Simulation summary

When Mg2AuNi (#123) is calculated with rMS-RPBEl, the formation energy is -0.35 eV per atom. We ran r²SCAN on GaAl3N2As2 (#156) and found that its formation energy is -0.47 eV per atom. We ran optB88-vdW on AuSbO4 (#82) (remark: doubtful: it includes the strain energy of another functional's geometry) and found that its formation energy is -0.51 eV per atom. We ran r2SCAN+SOC on IrCu2Al3 (#164) and found that its formation energy is -0.52 eV per atom. When Nb3Cu2AuZn6 (#65) is calculated with BEEF-vdW, the formation energy is -0.09 eV per atom. When K4HClBr2 (#10) is calculated with r2SCAN+D4, the formation energy is -1.68 eV per atom. When InGa2B2Bi5 (#160) is calculated with r2SCAN+SOC, the formation energy is 0.48 eV per atom. We ran r2SCAN+rVV10 on ScCo4Zn (#216) and found that its formation energy is -0.18 eV per atom. When Ag2SI4 (#87) is calculated with PBEsol, the formation energy is -0.20 eV per atom. We ran LDA on Mg2TiO4 (#12) and found that its formation energy is -3.10 eV per atom. In experiments on Mg2TiO4 (Fd-3m), the formation enthalpy is -2164 kJ/mol (298 K). We ran vdW-DF3-opt2 on LaMg6In2 (#123) and found that its formation energy is -0.18 eV per atom. When YZn2Al (#38) is calculated with PBEsol, the formation energy is -0.40 eV per atom. We ran HSE06 on ScNbRuFe (#216) and found that its formation energy is -0.21 eV per atom. We ran r2SCAN+rVV10 on Ba2Mn2FeCoP4 (#21) (remark: doubtful: a missing or small moment may come from starting with too little spin, or none) and found that its formation energy is -0.79 eV per atom. When Cd6ZnS7 (#160) is calculated with rev-vdW-DF2, the formation energy is -0.76 eV per atom. We ran HSE06 on Na2InBi (Cmcm) and found that its formation energy is -0.22 eV per atom.